Simulation summary

An In atom (neighbours O at 2.16, 2.19, 2.20, 2.21 and 2.24 Å; H at 1.89 Å; nearest metal Ga at 3.09 Å; 1.89 Å from the defect) at interstitial H (charge -1; as H on metal; nearest metals In at 1.9 Å, In at 2.0 Å, Ga at 2.7 Å, Ga at 2.8 Å and Zn at 3.0 Å) in amorphous InGaZnO4 (cooled at 3 K/ps) was studied in DFT-r2SCAN (remark: not checked against measurements; a learned potential made the glass; usually not the lowest form at this charge; without the cell's charged background, about 0.2 eV higher per unit of positive charge; with the core hole its sign may differ), where its initial-state In 1s binding-energy shift (relative to its element's mean in the defect-free film) equals -0.05 eV and its initial-state In 1s binding-energy shift (relative to the same atom without the defect) equals -0.08 eV. An In atom (bonded to 4 O and 1 H; to 5 O without the defect; 1.93 Å from the defect) at an O vacancy holding one H (charge -1; as H on metal; the missing O was bonded to 2 In and 1 Ga; nearest metals In at 2.0 Å, In at 2.0 Å, In at 3.4 Å, In at 3.4 Å and In at 3.5 Å) in amorphous In-Ga oxide (In:Ga = 3:1) was studied in DFT-r2SCAN (remark: not checked against measurements; a learned potential made the glass; metals trap two of the electrons, and in HSE06 such forms are almost never as stable as charge +1; without the cell's charged background, about 0.2 eV higher per unit of positive charge; with the core hole its sign may differ), where its initial-state In 1s binding-energy shift (relative to its element's mean in the defect-free film) equals -0.13 eV and its initial-state In 1s binding-energy shift (relative to the same atom without the defect) equals -0.26 eV. An In atom (bonded to 6 O; 2.77 Å from the defect) at interstitial H (charge -1; as a hydroxyl; nearest metals In at 2.7 Å, In at 2.8 Å, In at 2.8 Å, Ga at 2.9 Å and Zn at 3.3 Å) in amorphous 3:1:2 indium-gallium-zinc oxide was studied in DFT-r2SCAN (remark: not checked against measurements; a learned potential made the glass; it may ionize in a larger cell; metals trap two of the electrons, and in HSE06 such forms are almost never as stable as charge +1; without the cell's charged background, about 0.2 eV higher per unit of positive charge; with the core hole its sign may differ), where its initial-state In 1s binding-energy shift (relative to its element's mean in the defect-free film) equals -0.05 eV and its initial-state In 1s binding-energy shift (relative to the same atom without the defect) equals 0.16 eV. An In atom (bonded to 5 O; 3.98 Å from the defect) at interstitial H (charge -1; as H on metal; nearest metals In at 1.9 Å, In at 1.9 Å, Zn at 2.8 Å, Zn at 2.9 Å and In at 3.1 Å) in amorphous In-Zn-O with In:Zn = 5:1 was studied in DFT-r2SCAN (remark: not checked against measurements; a learned potential made the glass; usually not the lowest form at this charge; includes a lasting rearrangement of the glass; without the cell's charged background, about 0.2 eV higher per unit of positive charge; with the core hole its sign may differ), where its initial-state In 1s binding-energy shift (relative to its element's mean in the defect-free film) equals -0.29 eV and its initial-state In 1s binding-energy shift (relative to the same atom without the defect) equals 0.06 eV. An In atom (bonded to 5 O; 2.59 Å from the defect) at an O vacancy (charge 0; the missing O was bonded to 3 In and 1 Zn; nearest metals Zn at 1.7 Å, In at 1.8 Å, In at 2.2 Å, In at 2.6 Å and Zn at 3.5 Å) in amorphous 2:1:1 indium-gallium-zinc oxide was studied in DFT-r2SCAN (remark: not checked against measurements; a learned potential made the glass; with the core hole its sign may differ), where its initial-state In 1s binding-energy shift (relative to its element's mean in the defect-free film) equals 0.37 eV and its initial-state In 1s binding-energy shift (relative to the same atom without the defect) equals 0.32 eV. An In atom (bonded to 6 O; 3.81 Å from the defect) at an O vacancy holding one H (charge -1; as H on metal; the missing O was bonded to 3 In and 1 Zn; nearest metals In at 1.7 Å, In at 2.3 Å, In at 2.5 Å, In at 2.5 Å and Zn at 3.5 Å) in amorphous In-Zn oxide (In:Zn = 1:1) was studied in DFT-r2SCAN (remark: not checked against measurements; a learned potential made the glass; it may ionize in a larger cell; metals trap two of the electrons, and in HSE06 such forms are almost never as stable as charge +1; without the cell's charged background, about 0.2 eV higher per unit of positive charge; with the core hole its sign may differ), where its initial-state In 1s binding-energy shift (relative to its element's mean in the defect-free film) equals -0.03 eV and its initial-state In 1s binding-energy shift (relative to the same atom without the defect) equals 0.02 eV. An In atom (bonded to 6 O; 3.48 Å from the defect) at an O vacancy holding one H (charge +1; as H on metal; the missing O was bonded to 3 In; nearest metals In at 2.1 Å, In at 2.3 Å, In at 3.1 Å, In at 3.7 Å and In at 3.9 Å) in In2O3 with an amorphous structure was studied in DFT-r2SCAN (remark: not checked against measurements; a learned potential made the glass; includes a lasting rearrangement of the glass; without the cell's charged background, about 0.2 eV higher per unit of positive charge; with the core hole its sign may differ), where its initial-state In 1s binding-energy shift (relative to its element's mean in the defect-free film) equals 0.10 eV and its initial-state In 1s binding-energy shift (relative to the same atom without the defect) equals -0.06 eV. An In atom (bonded to 5 O; 3.87 Å from the defect) at interstitial H (charge -1; as H on metal; nearest metals In at 1.9 Å, In at 1.9 Å, Zn at 3.0 Å, Ga at 3.3 Å and In at 3.4 Å) in amorphous 2:2:1 indium-gallium-zinc oxide was studied in DFT-r2SCAN (remark: not checked against measurements; a learned potential made the glass; usually not the lowest form at this charge; without the cell's charged background, about 0.2 eV higher per unit of positive charge; with the core hole its sign may differ), where its initial-state In 1s binding-energy shift (relative to its element's mean in the defect-free film) equals -0.58 eV and its initial-state In 1s binding-energy shift (relative to the same atom without the defect) equals -0.04 eV. Within DFT-r2SCAN, an In atom (bonded to 6 O; 2.92 Å from the defect) at an O vacancy holding two H (charge +2; as one H on metal and a hydroxyl; the missing O was bonded to 2 In and 1 Ga; nearest metals Ga at 1.9 Å, In at 2.3 Å, In at 2.3 Å, Ga at 3.6 Å and In at 3.7 Å) in amorphous In-Ga-O with In:Ga = 1:1 (remark: not checked against measurements; a learned potential made the glass; without the cell's charged background, about 0.2 eV higher per unit of positive charge; with the core hole its sign may differ) is found to have an initial-state In 1s binding-energy shift (relative to its element's mean in the defect-free film) of 0.23 eV and an initial-state In 1s binding-energy shift (relative to the same atom without the defect) of 0.47 eV. Within DFT-r2SCAN, an In atom (bonded to 5 O; 3.94 Å from the defect) at an O vacancy holding one H (charge -1; as H on metal; the missing O was bonded to 3 In and 1 Zn; nearest metals Zn at 1.8 Å, In at 1.8 Å, In at 2.2 Å, Zn at 2.9 Å and In at 3.2 Å) in amorphous In-Zn oxide (In:Zn = 2:1) (remark: not checked against measurements; a learned potential made the glass; it may ionize in a larger cell; metals trap two of the electrons, and in HSE06 such forms are almost never as stable as charge +1; without the cell's charged background, about 0.2 eV higher per unit of positive charge; with the core hole its sign may differ) is found to have an initial-state In 1s binding-energy shift (relative to its element's mean in the defect-free film) of 0.49 eV and an initial-state In 1s binding-energy shift (relative to the same atom without the defect) of 0.00 eV. An In atom (bonded to 5 O; 2.97 Å from the defect) at an O vacancy (charge +2; the missing O was bonded to 1 In, 1 Ga and 1 Zn; nearest metals Zn at 2.1 Å, Ga at 2.4 Å, In at 2.5 Å, In at 3.0 Å and Zn at 3.0 Å) in amorphous In-Ga-Zn oxide (In:Ga:Zn = 4:2:3) was studied in DFT-r2SCAN (remark: not checked against measurements; a learned potential made the glass; without the cell's charged background, about 0.2 eV higher per unit of positive charge; with the core hole its sign may differ), where its initial-state In 1s binding-energy shift (relative to its element's mean in the defect-free film) equals -0.22 eV and its initial-state In 1s binding-energy shift (relative to the same atom without the defect) equals 0.12 eV. An In atom (bonded to 5 O and 1 H; to 5 O without the defect; 1.93 Å from the defect) at an O vacancy holding one H (charge +1; as H on metal; the missing O was bonded to 1 In and 3 Zn; nearest metals Zn at 2.0 Å, Zn at 2.1 Å, Zn at 2.4 Å, In at 2.5 Å and In at 3.0 Å) in amorphous 3:1:1 indium-gallium-zinc oxide was studied in DFT-r2SCAN (remark: not checked against measurements; a learned potential made the glass; without the cell's charged background, about 0.2 eV higher per unit of positive charge; with the core hole its sign may differ), where its initial-state In 1s binding-energy shift (relative to its element's mean in the defect-free film) equals 0.05 eV and its initial-state In 1s binding-energy shift (relative to the same atom without the defect) equals -0.06 eV. Within DFT-r2SCAN, an In atom (bonded to 5 O; 3.79 Å from the defect) at interstitial H (charge +1; as a hydroxyl; nearest metals Ga at 2.4 Å, In at 2.5 Å, Ga at 2.6 Å, In at 2.7 Å and Ga at 2.8 Å) in amorphous In-Ga-O with In:Ga = 1:2 (remark: not checked against measurements; a learned potential made the glass; without the cell's charged background, about 0.2 eV higher per unit of positive charge; with the core hole its sign may differ) is found to have an initial-state In 1s binding-energy shift (relative to its element's mean in the defect-free film) of 0.54 eV and an initial-state In 1s binding-energy shift (relative to the same atom without the defect) of 0.10 eV. Within DFT-r2SCAN, an In atom (bonded to 5 O; 2.84 Å from the defect) at an O vacancy (charge +2; the missing O was bonded to 1 In, 1 Ga and 1 Zn; nearest metals In at 2.8 Å, Zn at 2.9 Å, Ga at 3.1 Å, In at 3.3 Å and Ga at 3.5 Å) in amorphous 2:3:1 indium-gallium-zinc oxide (remark: not checked against measurements; a learned potential made the glass; includes a lasting rearrangement of the glass; without the cell's charged background, about 0.2 eV higher per unit of positive charge; with the core hole its sign may differ) is found to have an initial-state In 1s binding-energy shift (relative to its element's mean in the defect-free film) of 0.52 eV and an initial-state In 1s binding-energy shift (relative to the same atom without the defect) of 0.28 eV.